Computed values

Crystal	Case	Method	Remark	Result
non-crystalline Ta₂O₅ with 4.7 surface OH groups per square nanometer	reaction O-H* + Hf(NMe2)4 → O-Hf(NMe2)3* + HNMe2 (Hf(NMe2)4 = tetrakis(dimethylamido)hafnium) at a full inhibitor layer of (dimethylamino)trimethylsilane (bound by SiMe3(NMe2) + H* → SiC3H9* + C2H7N; 3.9 per nm²), less one molecule per cell,, supercell area of 1.27 nm²	HSE06-D3(BJ)//r2SCAN+rVV10	not checked against measurements; one patch of a glass that a learned potential made; the slab has a lower form	ΔEr for forming the adsorbed products from the non-interacting reactants -0.77 eV; ΔE, separated reactants → separated products -0.94 eV
Re on Ta's site in amorphous Ta2N	mean over sites	PBEsol on r2SCAN geometries	not checked against measurements; a learned potential made the glass	site-substitution energy against elemental bulk Re and Ta 1.37 eV